crystal  space group  case  theory  cleavage energy E_cl [J m⁻²]
orthorhombic WTe2  -  two-dimensional crystal, 2-layer slab  PBE+D3(BJ)  0.59
ZrSSe  P3m1  two-dimensional crystal, number of layers: 1  PET-MAD-S 1.6+D3(BJ) (machine-learned potential)  0.35